Calculated properties

compound & symmetry & system & functional & remark & γ$_{surf}$ [J/m^2] \\
\hline
rhombohedral Ag-Al compound AgAl & R-3m, #166 & (11-20)-oriented surface, 10.4 Å film & r2SCAN+SOC & doubtful: it includes the strain energy of another functional's geometry & 0.94 \\
tetragonal ordered Cs$_{0.5}$Li$_{0.5}$Br & P4/nmm, #129 & (100)-oriented surface, 10.5 Å film & PET-MAD-S 1.6 (machine-learned potential) & - & 0.19 \\
HfTiN2 & P4/mmm & (110) surface, 6.5 Å film & PET-OMAD-S (machine-learned potential) & - & 1.35 \\
monoclinic titanium platinum nickel silicide (Ti$_2$PtNiSi$_2$) & P2$_1$/m, #11 & (010)-oriented surface, 3.7 Å film & DFT (PBE) & doubtful: it includes the strain energy of another functional's geometry & 2.08 \\